{"formula": "BaNpSe3", "sg": "Pnma", "xc": "r2SCAN+rVV10", "zz component of the Ba electric-field-gradient tensor in its principal axis system [×10²¹ V/m²]": -1.73, "EFG asymmetry parameter η at the Ba site": 0.47, "Ba NQCC (absolute value) [MHz]": 9.90, "highest nuclear quadrupole resonance frequency of barium [MHz]": 5.13}